Task: estimate the ωB97M-V//r2SCAN+rVV10 result for a neutral P atom on As's site in clean GaAs(110) under −3.0% biaxial strain (periodic surface cell, 1.27 nm²) (remark: r2SCAN+rVV10 missed its lab check).
Answer: segregation energy from the 6th layer to the outermost layer, negative when segregation is favoured 0.23 eV, segregation energy from the sixth atomic layer to the second atomic layer, negative if favourable 0.01 eV, segregation energy from the sixth atomic layer to the third atomic layer, negative if favourable 0.04 eV and segregation energy to the 4th atomic layer from the 6th (negative = energetically favored) 0.00 eV

Q: What does rev-vdW-DF2//r2SCAN+rVV10 give for a neutral Be atom on In's site in clean InSb(110) (1.80 nm² cell) (remark: r2SCAN+rVV10 missed its lab check)?
A: The segregation energy from the 6th layer to the outermost layer, negative when segregation is favoured is 0.45 eV, the segregation energy from the sixth atomic layer to the second atomic layer, negative if favourable is 0.15 eV, the segregation energy from the sixth atomic layer to the third atomic layer, negative if favourable is 0.00 eV and the segregation energy to the 4th atomic layer from the 6th (negative = energetically favored) is 0.00 eV.